At the r2SCAN+rVV10 level, the orthorhombic BeBrCl (010) surface in Cmc2₁ shows a surface energy of 0.1 J/m2.
At the HSE06 level, Cu2FeAlTe4 in P-4m2 shows a largest atomic moment of 3.70 μB and a magnetisation of 0.00 T.
According to r2SCAN+rVV10, the (210) surface of In4Sb3As in P-43m has a surface energy of 0.7 J/m2.
According to r2SCAN, the (11-20) surface of Zn2Co3IrS8 in R-3m (no spin) (remark: may be polar) has a surface energy of 1.1 J/m2.
At the r2SCAN+U level, monoclinic Cu₄Sc₄O₉ in P2₁/m shows a largest atomic moment of 0.61 μB, a magnetisation of 0.00 T and a lead of parallel spins over the best other order of -33 meV per magnetic atom.
According to r2SCAN, Ag4Cu5O10 in C2/m (remark: the magnetic order is undecided) has a net magnetic moment of 0.1 μB/atom.
According to r2SCAN, orthorhombic Sc₃RuC₄ in Immm has a net magnetic moment of 0.0 μB/atom.
At the r2SCAN level, triclinic LiCa₆Ni₃O₁₂ in P1 (remark: the magnetic order is undecided) shows a net magnetic moment of 0.0 μB/atom.
According to r2SCAN+rVV10, hexagonal NbCo₂As₃ in P-6m2 (no spin) has a volume of 15 Å³/atom.
At the the RPA on formation and cohesion (on r2SCAN's orbitals) level, cubic HfPt₆In in Fm-3m shows a cohesive energy by the RPA of 6.08 eV per atom.
According to r2SCAN+rVV10, the tetragonal ScCd₂Sn (111) surface in P4/mmm has a work function of 4.2 eV.
At the r2SCAN+rVV10 level, tetragonal Ni₄AlPSe₄ in P4/n shows a volume of 19 Å³/atom.